Calculated properties

(0001)-oriented YCo$_3$Ni$_2$ surface (space group P6/mmm, hexagonal)
functional: DFT-r2SCAN
surface energy γ: 2.23 J/m²

Mg$_2$Ag$_6$Al (space group P4$_2$/mnm, tetragonal), neutral Mg monovacancy, Mg-rich limit
functional: DFT-r2SCAN
formation energy E$_f$: 1.21 eV

Ga$_4$GeSb$_2$Se (space group I-4, tetragonal)
functional: r2SCAN+rVV10
rigidity modulus: 35 GPa
tensile modulus: 88 GPa

Ag16Al15SbSe8S24 (space group P1), (112) surface
functional: DFT-r2SCAN
surface energy γ: 0.47 J/m²